DFT results

Task: estimate the PBEsol result for a neutral native Br interstitial (Brᵢ) in CaH₁₂O₆Br₂ [P321] (42 atoms/cell).
Answer: net spin moment of the cell 1 μB and largest spin moment on one atom 0.382 μB